Formula & Space group & System & Functional & Remark & Result \\
\hline
TiLaPO & P4/nmm, #129 & point defect S$_{\mathrm{P}}$, 1 in 8 & r²SCAN+SOC & - & N(E) within ~0.4 eV of E$_{F}$ 0.462 states/eV per atom \\
Al$_{6}$CuAg & Fm$\bar{3}$m, #225 & point defect Cu$_{\mathrm{Al}}^{0}$, 32-atom cell & DFT (LDA) & doubtful & N(E) within ~0.4 eV of E$_{F}$ 0.361 states/eV per atom \\
Nb$_{2}$YGdO$_{8}$ & I$\bar{4}$m2, #119 & - & hybrid DFT (HSE06) & - & calculated band gap E$_{g}$ 5.65 eV \\
ordered Mg$_{0.5}$Cd$_{0.5}$Te$_{0.75}$S$_{0.25}$ & Cm, #8 & - & hybrid DFT (HSE06) & doubtful: it includes the strain energy of another functional's geometry & formation energy -0.87 eV atom⁻¹ \\